Ca2ReTcO6 (R-3) by r2SCAN → maximum magnetic moment on an individual atom 1.45 Bohr magnetons, magnetisation μ0M 0.00 T
Ho₃WN₄ (No. 221) by r2SCAN (remark: 4f moments left out) → maximum magnetic moment on an individual atom 1.15 Bohr magnetons, magnetisation μ0M 0.00 T